First-principles data

formula	symmetry	case	theory	remark	result
short-circuited Au(001)/KNbO3(001)/Au(001) capacitor with a tetragonal P4mm film	-	16 cation planes terminated by NbO2 (bottom) and KO (top), fcc Au strained to the film's in-plane lattice, abrupt, single domain, up-polarized state reached by spontaneous back-switching from down, planes numbered from the bottom electrode	r²SCAN+rVV10	not checked against measurements	mean cation Bader charge in cation plane 13 2.84 e; mean cation Bader charge in cation plane 14 0.84 e; mean cation Bader charge in cation plane 15 2.81 e; mean cation Bader charge in cation plane 16 0.83 e
a-Si:H supercell of composition H12Si108 (hydrogen atomic fraction 10%)	-	reaction Si-Si + HBr → Si-Br + H-Si of one molecule with one Si-Si bond, average of 3 typical bonds	r²SCAN on r²SCAN+rVV10 geometries	the same calculation in r2SCAN+rVV10 missed its lab check on reaction energies; a learned potential made the glass; some cells of the glass have a lower form; many such bonds gave no path; at some sites the attacked bond doesn't fully break	reaction energy (from the free gas and the empty glass, negative if favourable) 1.98 eV
gaseous SiCl(SH)	-	name: chloro(sulfanyl)silicon	binary-encounter-Bethe (BEB) theory on G0W0 levels//ωB97X-D3(BJ)	not checked against measurements	electron energy at the peak of the ionization cross section 60 eV
2H-MoTe2	P63/mmc	interstitial Ni	HSE06	a lower state may be missing; this method missed its lab check	highest stable charge 1 e
AlN	P63mc	cleavage along the (10-11) plane, wurtzite, cleaved between planes 0.39 Å apart, Al-terminated on both faces	r²SCAN+rVV10 on r²SCAN geometries	not checked against measurements	peak traction (in rigid separation, estimated at r2SCAN's peak opening) 57.2 GPa
amorphous GaZnO_x (Ga/Zn = 5/1)	-	O atom (bonded to 3 Ga; 3.83 Å from the defect) at an O vacancy (charge +2; the missing O was bonded to 3 Ga; nearest metals Ga at 2.0 Å, Ga at 2.1 Å, Ga at 2.7 Å, Ga at 2.7 Å and Zn at 3.2 Å)	HSE06 on r²SCAN geometries	such values missed their lab check; a learned potential made the glass	quadrupole coupling C_Q of ¹⁷O 4.77 MHz
monoclinic HfO2	-	Lu–Si complex (Lu_Hf–Si_Hf), charge 0, spin 1/2, about C1 symmetry, nucleus: O with 3 Hf at 2.05 to 2.12 Å, 2.72 Å from the atom with the most spin	HSE06	a lower, rearranged state exists	isotropic ¹⁷O hyperfine coupling a -3.59 MHz; axial ¹⁷O hyperfine coupling b (A∥ = a + 2b) -2.74 MHz; quadrupole coupling eQVzz/h of ¹⁷O -0.74 MHz; field-gradient asymmetry η 0.71; net spin on the atom (in its Voronoi cell) 0.015 electrons; net s spin on the atom (in its PAW sphere) 0.001 electrons
TaSi2	P6222	free-standing (0001) slab, 1.09 nm thick,, 5-layer slab	RPBE on rescaled r²SCAN geometries	-	density of states at the Fermi level 0.834 states/(eV atom)